Computed values

DFT-LDA predicts that a neutral Ge vacancy in GeSi2N4 [P21/m] (28-atom cell, from the pure elements) has a formation energy of 9.92 eV. GGA-PBE predicts that the (111) facet of fluorite-type cobalt disilicide (6.1 Å film) has a work function of 5.02 eV. Experiment gives CoSi2 (Fm-3m) a work function of 4.4 eV. GGA-PBEsol gives the As_{Si} defect (next to 2 Ge, 3 Si, 2 V and 3 W) in VW2Ge3Si3 [Cm] (1 in 9) a substitution energy of 0.55 eV. DFT-LDA gives the V_{Zn}⁰ defect in ZnO (zinc oxide) [F-43m] (32-atom cell, O-rich) (remark: doubtful: it includes the strain energy of another functional's geometry) a formation energy of 2.80 eV. GGA-PBEsol gives the (10-10) facet of CoNi2Si6 [P-3m1] (9.8 Å film) a surface energy of 1.82 J/m². GGA-PBE predicts that the (001) facet of HfZr2N3 [Immm] (4.8 Å film) has a work function of 3.08 eV. LAK gives BiSb3Se3Te3 [Pm] a calculated smallest direct gap of 0.287 eV. PBE+D3(BJ) gives a sheet of 2H-tin disulfide [P-3m1] (3 layers) a cleavage energy of 0.34 J/m².